DFT results

compound & case & method & remark & result \\
\hline
CH$_3$O on Ni-terminated delta-Ni$_2$Si(100), cell setting b < a < c & cell cross-section 1.05 nm^2 & rev-vdW-DF2 & the surface itself rearranges & Φ(θ = 8.6 nm⁻²) 3.18 eV; adsorbate Bader charge, averaged over the adlayer, at 8.6 adsorbates/nm² -0.73 e; Φ(θ = 9.6 nm⁻²) 3.22 eV; adsorbate Bader charge, averaged over the adlayer, at 9.6 adsorbates/nm² -0.73 e \\
amorphous indium gallium zinc oxide with an atomic ratio of In:Ga:Zn = 1:2:1 & O atom (neighbours In at 2.05 Å (which has 5 O), In at 2.09 Å (6 O), Zn at 2.10 Å (4 O), In at 2.56 Å (5 O); 2.44 Å from the defect) at interstitial H (charge -1; as H on metal; nearest metals Zn at 1.7 Å, In at 2.0 Å, In at 2.6 Å, Zn at 3.0 Å and Ga at 3.1 Å) & LAK ΔSCF on r²SCAN geometries & not checked against measurements; a learned potential made the glass; usually not the lowest form at this charge; without the cell's charged background, about 0.2 eV higher per unit of positive charge & E$_B$(O 1s) − ⟨E$_B$(O 1s, defect-free film)⟩ -0.88 eV \\
reaction [Zn(H$_2$O)$_6$]²⁺ + HPO$_4$²⁻ ⇌ [Zn(HPO$_4$)(H$_2$O)$_5$] + H$_2$O in aqueous solution & ligand, in any protonation state: phosphate & ωB97M-V/SMD//B3LYP-D4 with 12 explicit outer waters plus a DLPNO-CCSD(T) correction found without them & the same calculation in ωB97M-V/SMD missed its lab check; the method's mean absolute error on like measurements is 2.3 log units & log10 of the stability constant at 25 °C 5.7 \\
amorphous indium gallium zinc oxide with an atomic ratio of In:Ga:Zn = 2:2:1 & O atom (bonded to 3 In and 1 Zn; 2.70 Å from the defect) at interstitial H (charge -1; as a hydroxyl; nearest metals In at 2.5 Å, In at 2.7 Å, Ga at 2.8 Å, In at 2.8 Å and In at 2.9 Å) & LAK on r²SCAN geometries & such values missed their lab check; a learned potential made the glass; metals trap two of the electrons, and in HSE06 such forms are almost never as stable as charge +1 & ¹⁷O C_Q 1.61 MHz \\
the reactant complex of the gas-phase reaction HCl + Si(NH2)3 → H + SiCl(NH2)3 & doublet; second reactant: a molecular model of a K centre, which is a threefold Si with an unpaired electron; surface modeled: silicon nitride & r²SCAN-D4//ωB97X-D3(BJ) & not checked against measurements & H(298 K) − ΣH(free reactants, 298 K) -38.4 kJ mol⁻¹ \\
gaseous HCOCl⁺ & doublet, cation of: formyl chloride & ωB97X-D3(BJ) & - & zero point energy (ZPE) 0.478 eV \\
near-interface dangling-bond defect on a Si atom bonded to three O atoms, in SiO$_2$ on (110) silicon (model 2) & 3.5 Å into the amorphous SiO2 from interface 1, total charge 0, reaction: Si• + H2 → Si-H + H & HSE06 hybrid DFT & one path at one site in one model; this method missed its lab check & E$_a$ (forward) 0.62 eV; reverse barrier 0.25 eV; total-energy change from initial to final state 0.37 eV \\
V_Pd in a-Pd$_{78}$Cu$_6$Si$_{16}$ & sample mean, one value per site & r2SCAN meta-GGA & not checked against measurements; a learned potential made the glass; sites were chosen for an easy hop of the host's atom & formation energy under Pd-rich conditions (μ_Pd set to bulk Pd) 1.10 eV \\
dissociation step c-CH(SiCl$_3$)CHCHCHCH(ad) → c-C5H5(ad) + SiCl$_3$(ad) on the Si-terminated (011) facet of IrSi (axis convention b < a < c) & - & harmonic transition-state theory on RPBE//rev-vdW-DF2 & - & log10(k$_f$/s⁻¹) at 200 °C -3.2; log10(k$_f$/s⁻¹) at 300 °C -0.1; log10(k$_f$/s⁻¹) at 400 °C 2.2; lg(k$_{rev}$/s⁻¹) at 300 °C, site-normalised, unit coverages -3.5; base-10 logarithm of the reactive sticking coefficient at 300 °C -15.6 \\
gas-phase reaction ZrCl3(NMe2) → ZrHCl3 + MeN=CH2 & - & PBE0-D3(BJ) & - & transition-state imaginary wavenumber (magnitude) 213 cm^-1; breaking C-H bond length in the transition state 2.040 angstrom; breaking Zr-N bond length in the transition state 2.338 angstrom; d(Zr-H) of the forming bond in the transition state 1.883 angstrom \\
gas-phase DEA pathway from GeCl(NH$_2$)$_2$ to the fragment anion NH$_2$⁻ and its neutral counterpart GeCl(NH$_2$) & - & PBE0-D3(BJ)//ωB97X-D3(BJ) & not checked against measurements & thermochemical reaction threshold ΔE(0 K) 0.93 eV \\
bare NiAl(110) & Ge atom (in GeH3; bonded to 3 H, and to 2 Ni of the surface) of reacted GeH4 (split into GeH3 (on Ni) and H (on Ni)), coverage 1.08 per nm² & PBEsol ΔSCF on r²SCAN+rVV10 geometries & its lab check passed, but had no case like this; a 3p hole stands in for the 3d one; other products may be lower & Ge 3d5/2 binding energy (referenced to the Fermi level, calibrated to one measured line) 29.53 eV \\